Calculated properties

Be12Ti [I4/mmm], neutral vacant Ti site (Va_Ti), calculated in a cell of 52 atoms / DFT-LDA / density of states within about 0.4 eV of the Fermi level 0.207 states/eV per atom
ordered Hf0.25Ti0.75N [R-3m], Sn replacing Ti (Sn_Ti) (site 2 of 2), site fraction 1/12 / DFT-LDA / density of states within about 0.4 eV of the Fermi level 0.421 states/eV per atom
antifluorite dipotassium hexabromoosmate, neutral vacant Os site (Va_Os), calculated in a cell of 36 atoms / GGA-PBEsol / density of states within about 0.4 eV of the Fermi level 0.676 states/eV per atom / spin polarisation near the Fermi level -18.76 % / net spin moment of the cell 6.878 μB / largest spin moment on one atom 1.692 μB
LuTiSi [P4/nmm] / r2SCAN+D3(BJ) / density of states within about 0.4 eV of the Fermi level 0.800 states/eV per atom
WTaGeSi3 [P4mm] / GGA-PBEsol / density of states within about 0.4 eV of the Fermi level 0.235 states/eV per atom
TaMoS2Te2 [P-6m2], neutral Mo interstitial, 24-atom cell / DFT-LDA / density of states within about 0.4 eV of the Fermi level 0.577 states/eV per atom
SrLiAl [P6_3/mmc] / GGA-PBE (remark: doubtful) / density of states within about 0.4 eV of the Fermi level 0.712 states/eV per atom
Ni2B [I4/mcm], Ga substituting for B, 25% Ga / DFT-LDA / density of states within about 0.4 eV of the Fermi level 0.707 states/eV per atom
niobium(IV) selenide (NbSe2), As replacing Se (As_Se) in a sheet, 12.5% As doping / GGA-PBE / density of states within about 0.4 eV of the Fermi level 0.763 states/eV per atom
indium monobismuthide (InBi) [P4/nmm], Sn replacing Bi (Sn_Bi), 12.5% Sn doping / GGA-PBEsol / density of states within about 0.4 eV of the Fermi level 0.393 states/eV per atom
TaSTe [I-4m2], neutral Ta vacancy, 24-atom cell / GGA-PBE / density of states within about 0.4 eV of the Fermi level 0.507 states/eV per atom
HfOs2 Laves phase, Ti replacing Hf (Ti_Hf), site fraction 1/12 / r²SCAN / density of states within about 0.4 eV of the Fermi level 0.838 states/eV per atom
NbW2MoS8 [P3m1], Bi substituting for W (site 1 of 2), 1 in 6 / GFN1-xTB (tight binding) / density of states within about 0.4 eV of the Fermi level 0.327 states/eV per atom
SnGeCSi5 [Cm] / r²SCAN / density of states within about 0.4 eV of the Fermi level 0.121 states/eV per atom / highest zone-centre vibration of the computed cell 717.8 cm⁻¹
Hf2ZrTiCl12 [P-31m] / PBE+D3(BJ) / density of states within about 0.4 eV of the Fermi level 0.304 states/eV per atom
Sr3Fe2O5Br2 [I4/mmm], Cd replacing Fe (Cd_Fe), site fraction 1/4 / PBE+D3(BJ) (remark: not the ground state; doubtful) / density of states within about 0.4 eV of the Fermi level 0.219 states/eV per atom / spin polarisation near the Fermi level -29.82 %
Rh2As [Fm-3m] / r²SCAN / density of states within about 0.4 eV of the Fermi level 0.361 states/eV per atom
Si2CGe [P-4m2], neutral Ge-on-Si antisite, under -1% of biaxial strain in the (001) plane (on the ordered crystal's own axes), 32-atom cell / GGA-PBEsol / density of states within about 0.4 eV of the Fermi level 0.204 states/eV per atom
AlInSbBi [Pmm2] / PBE+D3 / density of states within about 0.4 eV of the Fermi level 0.274 states/eV per atom
Li4Ga4SiGe3 [P-43m] / GGA-PBEsol / density of states within about 0.4 eV of the Fermi level 0.058 states/eV per atom / shear modulus (Hill average) 39.71 GPa / Young's modulus (Hill average) 96.75 GPa / highest zone-centre vibration of the computed cell 338.1 cm⁻¹ / energy of mixing from LiGaSi and LiGaGe in the F-43m structure 1.414 meV/atom / Poisson's ratio (Hill average) 0.218
PdTeSe [P3m1] / r2SCAN+rVV10 / density of states within about 0.4 eV of the Fermi level 0.406 states/eV per atom
PdSn4 [Ccce] / r²SCAN / density of states within about 0.4 eV of the Fermi level 0.361 states/eV per atom
hafnium trialuminide (HfAl3) [C2/m], Ti replacing Hf (Ti_Hf), site fraction 1/8 / GGA-PBEsol / density of states within about 0.4 eV of the Fermi level 0.283 states/eV per atom
C54-titanium disilicide, ε_biaxial = -3%, strain plane (010) / r²SCAN / density of states within about 0.4 eV of the Fermi level 0.324 states/eV per atom
La2NP [R-3m], O substituting for N, under +1% of biaxial strain in the (0001) plane ({111} on the underlying cubic axes), 1 in 7 / DFT-LDA / density of states within about 0.4 eV of the Fermi level 0.148 states/eV per atom
ScNbInC [P6_3mc], neutral vacant Nb site (Va_Nb), calculated in a cell of 32 atoms / r²SCAN / density of states within about 0.4 eV of the Fermi level 0.510 states/eV per atom
RuCuAl4 [I422], Cd replacing Al (Cd_Al), 6.25% Cd doping / GGA-PBEsol / density of states within about 0.4 eV of the Fermi level 0.485 states/eV per atom
TaSiC2 [P3m1], N replacing C (N_C) (site 1 of 6), site fraction 1/24 / r2SCAN+D3(BJ)-ATM / density of states within about 0.4 eV of the Fermi level 0.144 states/eV per atom
Mo4SSeTe6, two-dimensional crystal / GGA-PBE / density of states within about 0.4 eV of the Fermi level 0.350 states/eV per atom
SnGe6Si [P3m1], B substituting for Si, 1 in 4 / r²SCAN (remark: doubtful) / density of states within about 0.4 eV of the Fermi level 0.079 states/eV per atom
HfZrTi2N4 [R-3m], neutral vacant Hf site (Va_Hf), calculated in a cell of 32 atoms / GGA-PBE / density of states within about 0.4 eV of the Fermi level 0.365 states/eV per atom
ordered Cd0.5Hg0.5Te [P4/mmm] / r²SCAN / density of states within about 0.4 eV of the Fermi level 0.378 states/eV per atom